Calculated properties

We ran transition-state theory on rev-vdW-DF2//r2SCAN+rVV10 (no better than guessing on published processes) on the initial uptake of RuO4 after the inhibitor butyl(dimethylamino)dimethylsilane (100 Pa; a layer with a one-molecule gap in each cell wherever it stays) on bare TiN(100) versus amorphous SiO2 with 4.1 OH per nm² (precursor at 10 Pa) (remark: this method missed its lab check on sticking probabilities; first steps on ideal surfaces, not a film's selectivity; one patch of a glass that a learned potential made; the limits are for a further step that takes 1 s or no time; the slab has a lower form; this approach missed its lab check on selectivity; uptake on SiO2 may be too high; uptake on TiN(100) may be too high) and found that its lower limit of log10 of the uptake rate on TiN(100) over that on SiO2 (350 °C) is 8.5 and its upper limit of log10 of the uptake rate on TiN(100) over that on SiO2 (350 °C) is 10.5.